Li₂ZnTi₃O₈ [P2₁3]
functional: DFT (r2SCAN)
theoretical smallest direct gap: 3.679 eV